Calculated properties

According to PBEsol, SrBaTi₂O₆ [Pmm2] (same cell size and shape as SrBaZr₂O₆) has a theoretical bandgap energy of 1.76 eV. When Ba0.5Sr0.5TiO3 (alloy, Pm-3m) is measured, the optical gap is 3.05 eV (film, spin-coated at 5500 rpm on Si(100), annealed 850 C, reflectance Tauc plot).
According to LDA, Fe₄C [Pm3̄m] (same cell size and shape as Fe₄N) has a theoretical bandgap energy of 0.00 eV.
At the HSE06@PBE level, antifluorite Na₂S (-1.6% (001) biaxial strain) shows a theoretical bandgap energy of 3.45 eV.
At the HSE06@PBE level, TaSbO5 [P2/m] shows a theoretical bandgap energy of 2.48 eV.
According to PBE+D3(BJ), ZnHgSSe [Pmm2] (-1.5% (001) biaxial strain) (remark: doubtful: the gap is so narrow that the bands may be crossed or inverted) has a theoretical bandgap energy of 0.11 eV.
According to LAK, Ga₃As₂Sb [P3m1] has a theoretical bandgap energy of 0.00 eV.
At the PBEsol level, La₂Ag₃Ni₃Al₄ [Amm2] shows a theoretical bandgap energy of 0.00 eV.
According to HSE06@PBE, InHF₂ [P4/mmm] (under biaxial strain of -2.4% in the (001) plane, other dimensions fixed) has a theoretical bandgap energy of 2.54 eV.